First-principles data

Formula, Symmetry, System, Method, Median mean free path Λ of thermal energy carriers [nm], Median velocity of the phonons responsible for heat conduction [km/s], Median phonon lifetime (heat-carrying modes) [ps]
trigonal silicon carbide, No. 156, at 300 K, r2SCAN, 720, 7.0, 87
orthorhombic Ca5VN5, No. 57, at 300 K, r2SCAN, 34, 3.8, 7.1
rhombohedral magnesium orthotellurate, No. 146, at 600 K, r2SCAN, 21, 4.1, 4.5
SrBiO3, P21/c, at 300 K, r2SCAN, 16, 2.3, 6.1
Zr2FePdBi2, I-42d, at 300 K, r2SCAN, 63, 2.2, 23
GaZrSbO6, P42nm, at 300 K, r2SCAN, 36, 3.7, 9.1
monoclinic ZnFe(PO4)2, No. 11, at 300 K, r²SCAN+U, 23, 3.1, 6.5
shirokshinite (KNaMg2Si4O10F2), -, at 300 K, r2SCAN, 9.4, 4.0, 2.2
orthorhombic iron(II) sulfide, No. 67, at 300 K, r²SCAN+rVV10, 64, 2.9, 20
Cu2FeSiS4, I-42m, at 600 K, r2SCAN, 74, 2.8, 18
monoclinic Na2MgSiO4, No. 7, at 300 K, r2SCAN, 47, 3.7, 11
monoclinic Tl2B2Se7, No. 15, at 300 K, r²SCAN+rVV10, 15, 1.3, 12